Calculated properties

Compound	Symmetry	System	Functional	Remark	Result	measured
Ni7AuIn4	P2/m	+3% shear strain between [100] and [010]	r²SCAN+rVV10	-	density of states within about 0.4 eV of the Fermi level 0.667 states/eV per atom	-
MnO	I-4m2	-0.75% biaxial strain in the (001) plane	DFT-LDA	-	largest spin moment on one atom 3.295 μB; energy relative to the unstrained cell 0.564 meV/atom; mean in-plane stress, positive in tension -0.994 GPa	unstrained MnO (rock-salt, Fm-3m): ordered moment 4.7 μB (for Mn)
monoclinic AlAs2Ga2P	No. 8	(001) in-plane biaxial strain of -2%	DFT (PBE)	-	calculated smallest direct gap 1.468 eV	-
trigonal InSe3Zr2	No. 164	-	DFT-LDA	doubtful: it relaxed to a cell whose proportions differ from the given one's by over 8%	density of states within about 0.2 eV of the Fermi level 0.428 states/eV per atom	-
CdHgZnTe3	P3m1	-	PBE+D3(BJ)	without LO-TO splitting	highest zone-center phonon frequency 184 cm-1	-
CoPt2PdSi4	Pm	+2% biaxial strain in the (100) plane	DFT (PBE)	-	longest distance from Pt to its first shell of neighbours 3.014 Å; strain normal to the (100) plane -1.552 %	-
InSb	-	under uniaxial strain of -2% in the [001] direction	PBE+D3(BJ)	-	lowest optical phonon at the zone centre (negative if imaginary) 174.3 cm⁻¹	-
monoclinic Ge4Si7Sn	No. 8	-	DFT (PBE)	-	volume 22.6 Å³/atom	-
Sc2AlAs3	P-6m2	-	rSCAN	-	density of states within about 0.2 eV of the Fermi level 0.165 states/eV per atom	-
Ga3Al3N4As2	Pmm2	+1% uniaxial strain along [010]	PET-MAD-S 1.6 (machine-learned potential)	-	volume 14.1 Å³/atom	-
rhombohedral FeLuO6Sr3	No. 167	-	r2SCAN meta-GGA	-	largest spin moment on one atom 4.060 μB	-
orthorhombic Al3La2O9Y	No. 65	-	PET-OMat-S (machine-learned potential)	-	volume 10.8 Å³/atom	-
monoclinic S7SeSn2V2	No. 8	without spin polarization	revPBE	doubtful: it includes the strain energy of another functional's geometry	energy relative to the ferromagnetic start 47.59 meV per V atom	-
rhombohedral CdHgSSe	No. 160	-	DFT (PBEsol)	-	lowest optical phonon at the zone centre (negative if imaginary) 27.18 cm⁻¹	-
AsCrSe4	-	ultrathin sheet, in-plane strain: -1.5%, biaxial	HSEsol	doubtful: the k-mesh, or the interpolation on it, may be too coarse	net magnetic moment 0.43 μB/atom	-
AlB2-type YB2	P6/mmm	+2.4% biaxial strain in the (0001) plane	DFT (PBE)	-	strain normal to the (0001) plane -0.967 %	-
monoclinic Ge2HfN4	No. 9	-	PET-OMat-S (machine-learned potential)	-	bulk modulus 142 GPa	-
monoclinic GePb4Sn3	No. 3	-	PBEsol+SOC	-	density of states within about 0.2 eV of the Fermi level 0.143 states/eV per atom	-
rhombohedral BiFe2O6Sc	No. 146	-	SevenNet-0 (machine-learned potential)	without LO-TO splitting	highest zone-center phonon frequency 668 cm-1	-
Si3C	R3m	-1% uniaxial strain along [0001]	GFN1-xTB (tight binding)	doubtful: it relaxed to a cell whose proportions differ from the given one's by over 8%	volume 16.2 Å³/atom	-
B2 RuAl	Pm-3m	+1.2% uniaxial strain along [001]	r2SCAN meta-GGA	-	density of states within about 0.2 eV of the Fermi level 0.775 states/eV per atom; mean Fermi velocity 5.657 10⁵ m/s	-
orthorhombic HfN5Nb4	No. 71	-	DFT (PBEsol)	-	longest distance from Hf to its first shell of neighbours 2.181 Å	-
Ba10InAl10Sn	Pmm2	-	MACE-MPA-0 (machine-learned potential)	-	lowest optical phonon at the zone centre (negative if imaginary) 33.32 cm⁻¹	-
hexagonal MnTe	No. 194	(11-20) in-plane biaxial strain of +3%	DFT (PBEsol)	-	lattice constant a 4.043 Å; density 6.888 g/cm³; mean distance to the nearest neighbour 2.788 Å; shortest distance from Mn to its first shell of neighbours 2.788 Å; strain normal to the (11-20) plane -1.847 %	unstrained MnTe (NiAs type, P63/mmc): a = 4.12, c = 6.69 Å; unstrained MnTe (hexagonal, P63/mmc): density 6 g/cm³ (298 K)